Calculated properties

[DFT (PBEsol)] Hf5 In1 Ru4 (P4/mmm, no. 123): volume = 17 Å³ per atom
[r²SCAN+rVV10] Sc3PdO (Cmcm), N substituting for O, 1 in 6: substitution energy = 2.3 eV